DFT results

Ca₂MgTeS₂ (Immm, No. 71) / HSE06 / average nearest-neighbor distance around Te (CN = 6): 3.003 Å
MgAl₂SnO₆ (R3, No. 146) / GGA-PBEsol / C33: 317.2 GPa / C44: 103.6 GPa / highest zone-center phonon frequency of the computed cell: 689.9 cm-1 / isotropic Poisson ratio (VRH): 0.260 / aggregate compressional wave velocity VP: 8.299 km/s / polycrystalline transverse sound velocity: 4.727 km/s
SrPt₂Zn₄ (P4₂/mnm, No. 136) / optB88-vdW / near-Fermi-level density of states (DOS, window half-width ≈ 0.4 eV): 0.289 states/eV per atom
MgY₄In₃(100) slab (I4/mmm, No. 139), 13.1 Å film / r²SCAN / surface energy per unit area: 1.00 J m⁻²
In₃Al₂As₄Sb (Imm2, No. 44) / GGA-PBEsol / incompressibility: 58 GPa
MgZn₂Se₂Te (P3m1, No. 156), neutral V_Zn defect (site 2 of 4), 48-atom cell, from the pure elements / r²SCAN (remark: doubtful) / E_f: 3.05 eV
LaCo₂(11-20) slab (P6/mmm, No. 191), 3.9 Å film / HISS (remark: doubtful) / work function φ: 3.20 eV
RbBrCl₂ (R-3m, No. 166), neutral Br_Cl defect, 48-atom cell / DD-r²SCANH / calculated largest Eg near the Fermi energy: 5.010 eV / calculated occupied-unoccupied gap: 5.010 eV